At the r2SCAN meta-GGA level, tetragonal LaYSc2O6 (P4/mmm, tetragonal) shows a heat of formation of -3.51 eV atom⁻¹.
At the DFT (PBE) level, orthorhombic InGa3PAs3 (Pmm2, orthorhombic) shows a heat of formation of -0.32 eV atom⁻¹.
According to RPBE, tetragonal LaCu4Al8 (I4/mmm, tetragonal) (remark: doubtful: it includes the strain energy of another functional's geometry) has a heat of formation of -0.29 eV atom⁻¹.
At the DFT (PBE) level, trigonal TiSi3C3Sn (P3m1, trigonal) shows a heat of formation of 0.34 eV atom⁻¹.
According to DFT (PBE), TiMoN2 (P-6m2) has a heat of formation of -0.97 eV atom⁻¹.
According to DFT-LDA, monoclinic ZrSnSe4 (P2/m, monoclinic) (remark: doubtful: it includes the strain energy of another functional's geometry) has a heat of formation of -0.78 eV atom⁻¹.
According to rVV10, trigonal SnGeS4 (P-3m1, trigonal) has a heat of formation of -0.37 eV atom⁻¹.
According to MACE-MPA-0 (machine-learned potential), hexagonal MoZrN2 (P63/mmc, hexagonal) has a heat of formation of -0.80 eV atom⁻¹.
According to PBE+U, monoclinic Y2NiSi4O12 (C2/m, monoclinic) has a heat of formation of -3.29 eV atom⁻¹.
According to DFT (PBEsol), tetragonal Ag6InAu (P4/mmm, tetragonal) has a heat of formation of -0.05 eV atom⁻¹.
At the AM05 level, tetragonal Ge2ZrSnO6 (P4/mmm, tetragonal) shows a heat of formation of -1.55 eV atom⁻¹.
At the MACE-MPA-0 (machine-learned potential) level, monoclinic Mg2GeSiN4 (Pc, monoclinic) shows a heat of formation of -0.95 eV atom⁻¹.